{"formula": "methylated amorphous SiO2 (a model of SiOCH), with 2.8 Si-CH3 and 1.4 OH per nm²", "case": "TiCl4 adsorbed, 1.45 nm² cell", "xc": "r2SCAN+rVV10", "remark": "not checked against measurements; one patch of a glass that a learned potential made; the slab may have a lower form", "molecular adsorption energy, E(surface + molecule) − E(surface) − E(molecule) [eV]": -0.58}
{"formula": "bare W(110)", "case": "tetrakis(dimethylamido)hafnium adsorbed on a full inhibitor layer of acetylacetone (enol) (bound by Hacac → C5H7O2* + ½ H2; 2.7 per nm²), 1.48 nm² cell", "xc": "optB88-vdW//r2SCAN+rVV10", "remark": "not checked against measurements", "molecular adsorption energy, E(surface + molecule) − E(surface) − E(molecule) [eV]": -0.93}
{"formula": "a-Si3N4 surface bearing 4.3 NH2 groups and 4.3 NH groups per nm²", "case": "H2O adsorbed on a full inhibitor layer of acetic acid (bound by AcOH + NH2* → C2H3O2* + NH3; 4.3 per nm²), 1.16 nm² cell", "xc": "ωB97M-V//r2SCAN+rVV10", "remark": "r2SCAN+rVV10 missed its lab check on layers' densities and losses; one patch of a glass that a learned potential made; the slab has a lower form", "molecular adsorption energy, E(surface + molecule) − E(surface) − E(molecule) [eV]": -0.61}
{"formula": "amorphous HfO2 with 6.7 OH per nm²", "case": "ethanol adsorbed, 1.19 nm² cell", "xc": "HSE06-D3(BJ)//r2SCAN+rVV10", "remark": "not checked against measurements; one patch of a glass that a learned potential made", "molecular adsorption energy, E(surface + molecule) − E(surface) − E(molecule) [eV]": -1.16}
{"formula": "OH-terminated amorphous Al2O3 (7.2 OH nm⁻²)", "case": "Mo(CO)6 adsorbed on a full inhibitor layer of acetic acid (bound by AcOH + OH* → C2H3O2* + H2O; 5.4 per nm²), 1.11 nm² cell", "xc": "rev-vdW-DF2//r2SCAN+rVV10", "remark": "not checked against measurements; one patch of a glass that a learned potential made; the reference layer relaxed to a lower form; the slab has a lower form", "molecular adsorption energy, E(surface + molecule) − E(surface) − E(molecule) [eV]": -0.40}
{"formula": "bare Ru(0001)", "case": "bis(ethylcyclopentadienyl)ruthenium adsorbed on a full inhibitor layer of butanoic acid (bound by nPrCOOH → C4H7O2* + ½ H2; 6.3 per nm²), 1.57 nm² cell", "xc": "r2SCAN+rVV10", "remark": "not checked against measurements", "molecular adsorption energy, E(surface + molecule) − E(surface) − E(molecule) [eV]": -0.54}